{"compound": "MnGaGe", "space_group": "P4/nmm", "system": "substitutional vanadium impurity at the gallium site, sublattice concentration 1/8", "method": "PBEsol", "remark": "doubtful", "ΔE_sub [eV]": -0.3}